Calculated properties

tetragonal TcMgLiSi [P4/nmm, #129] was studied in r2SCAN, where its crystal density equals 4.54 g/cc, its cohesion energy equals 3.76 eV per atom and its total DOS at the Fermi energy equals 0.356 per eV per atom. Within phonons alone in r2SCAN, at 300 K, rhombohedral Be2Ni3Si2 [R-3m, #166] is found to have a mean free path of conduction electrons at room temperature with the r2SCAN meta-GGA of 17.4 nm. monoclinic CrScS3 [C2, #5] was studied in r2SCAN, where its maximum atomic magnetic moment μ_max equals 2.75 μ_B, its saturation magnetic polarisation Js equals 0.00 T and its energy gain of the FM state over the most stable alternative spin configuration equals -10.8 meV per magnetic atom. monoclinic Nb5Se2S2 [C2/m, #12] was studied in r2SCAN, where its net transport spin polarization along the majority-spin direction equals 0.0 %, its ωp,min over all directions equals 2.72 eV, its maximum directional plasma frequency ωp,max equals 3.82 eV, its product of bulk resistivity and electron mean free path equals 20.6 10⁻¹⁶ Ω m², its ρλ product along the best axis equals 14.7 10⁻¹⁶ Ω m² and its resistivity × electron MFP, worst axis equals 27.1 10⁻¹⁶ Ω m². BiGeSbO6 [P312] (gap: HSE06, wavelength: 589, thickness: 500) was studied in r2SCAN with independent particles and HSE06's gap, at 589 nm, where its refractive index at 589 nm (for photon energies below the direct gap) equals 2.15 and its refractive-index anisotropy Δn at 589 nm (when below the direct energy gap) equals 0.003. Within r2SCAN, NaMg2Au4 [I4/mmm] is found to have a net magnetization of 0.00 μB/atom. Within r2SCAN, monoclinic Mg2C2AsN3 [C2, #5] (remark: without LO-TO splitting) is found to have an ω_max(Γ) of 2337 cm^-1. rhombohedral potassium calcium iodide (KCaI3) [R3c, #161] (carriers: both) was studied in a calculation of masses (PBEsol's bands fitted to HSE06's, with spin-orbit coupling), where its HSE06 conduction-band effective mass in the light-mass direction equals 0.30 m0, its largest principal electron effective mass (HSE06) equals 0.43 m0, its electron density-of-states effective mass (HSE06) equals 0.32 m0, its assured electron density-of-states effective mass (HSE06) equals 0.32 m0, its n-type Fermi surface complexity factor Nv*K* from HSE06 equals 1.0 and its assured electron Fermi-surface complexity factor Nv*K* at the HSE06 level equals 1.0. orthorhombic Hg2Cs [Imma, #74] was studied in r2SCAN+rVV10, where its solar absorptivity of a planar surface equals 60 %, its LSPR quality factor −ε′/ε″ (λ = 1064 nm) equals 0.26, its reflectivity R(λ = 1064 nm) equals 50 %, its T_vis (daylight, 10 nm thick film) equals 53 % and its reflectance contrast between polarisations at 1064 nm equals 18 points. Within r2SCAN, tetragonal ZnMg3Sr [P4/nmm, #129] is found to have a lowest principal value of ρe-ph at room temperature from the r2SCAN functional of 7.02 μΩ cm, a ρ_max/ρ_min over crystal directions in r2SCAN of 10.29, a r2SCAN electron-phonon resistivity at 77 K in the Ziman approximation of 1.69 μΩ cm, a r2SCAN relative temperature coefficient of the electron-phonon resistivity, d(ln ρ)/dT, at room temperature of 0.359 % per K, a r2SCAN Drude scattering time τ at room temperature of 20.5 fs and a r2SCAN plasma frequency of 4.88 eV. Within r2SCAN+rVV10, rhombohedral Y2Br3Cl3 [R3, #146] is found to have an average volume per atom of 32.2 Å³/atom. monoclinic BeCaB2O5 [P2_1/c, #14] was studied in r2SCAN, where its crystal density equals 3.06 g/cc and its cohesion energy equals 6.55 eV per atom. monoclinic WTaAs4 [Cm, #8] was studied in LDA, where its net magnetization equals 0.00 μB/atom. Within PBEsol, CsRuIrAs2 [I-4m2] is found to have a ρ(300 K) of 25.3 μΩ cm. PtGeS [Pmn21] was studied in HSE06, where its calculated Eg^dir equals 1.72 eV. monoclinic antimony oxybromide (SbOBr) [P2_1/m, #11] was studied in r2SCAN, where its formation energy per atom equals -1.10 eV per atom. Y5Ga3 [P63/mcm] was studied in r2SCAN, where its crystal density equals 5.12 g/cc, its energy above the convex hull of competing phases equals 30 meV atom⁻¹, its cohesion energy equals 4.22 eV per atom and its total DOS at the Fermi energy equals 0.90 per eV per atom. Within a calculation of effective masses (r2SCAN on HSE06's structure, without spin-orbit coupling), rhombohedral Zn3SiO5 [R3m, #160] is found to have a minimum eigenvalue of the hole effective-mass tensor of 10.37 m0, an effective hole mass mh* along the direction of largest mass of 20.1 m0, a splitting between the top two valence bands at the VBM of 0.24 eV, a minimum CB to CB+1 separation ΔE_min around the CBM of 4.63 eV and a smallest separation ΔE_min to the next band for near-edge hole states of 0.02 eV. Within r2SCAN+rVV10, for the best-conducting or the mean polarisation, monoclinic AlGa3 [Cm, #8] (wavelength: 633, thickness: 10) is found to have a lowest plasmon energy for the electric field along the most conductive direction or averaged over directions of 14.04 eV. Within r2SCAN+rVV10, rhombohedral dititanium carbide (Ti2C) [R-3m, #166] is found to have an average volume per atom of 13.1 Å³/atom. Within r2SCAN, trigonal Cd7K2 [P-3m1, #164] is found to have an average volume per atom of 27.4 Å³/atom. Within r2SCAN, trigonal Tc2ReTa3 [P-3m1, #164] is found to have a net magnetization of 0.00 μB/atom. zircon-type ScPO4 [I41/amd] was studied in r2SCAN, where its net magnetization equals 0.00 μB/atom. cubic AlAg2LiF6 [Fm-3m, #225] was studied in r2SCAN, where its ion-clamped dielectric constant equals 2.62, its min ω_opt(Γ) equals -70 cm^-1 and its highest Γ-point phonon frequency including LO–TO splitting equals 657 cm^-1. Within r2SCAN, Li2Th3Si3H [P-62m] is found to have a crystal density of 7.02 g/cc, a cohesion energy of 4.64 eV per atom and a total DOS at the Fermi energy of 0.406 per eV per atom. monoclinic Ti3Ca2O8 [P2/m, #10] was studied in r2SCAN, where its net magnetization equals 0.00 μB/atom. Within r2SCAN, hexagonal Pd2MgYAs2 [P6_3/mmc, #194] is found to have a calculated band gap of 0.00 eV. Within r2SCAN+rVV10, CsZn2AsH2 [P-3m1] is found to have a crystal density of 4.67 g/cc, an energy above the convex hull of competing phases of 100 meV atom⁻¹ and a cohesion energy of 2.20 eV per atom. orthorhombic CuNa2RbCl4 [Cmcm, #63] was studied in HSE06, where its calculated Eg^dir equals 4.18 eV. Within r2SCAN+U, monoclinic Cr2Li9F15 [Cm, #8] is found to have an average volume per atom of 9.4 Å³/atom. Within PBEsol, Nb3Os [Fm-3m] is found to have a ρ(300 K) of 6.5 μΩ cm. LaCuMgSe3 [Cmcm] was studied in r2SCAN+rVV10, where its crystal density equals 5.93 g/cc and its cohesion energy equals 4.56 eV per atom.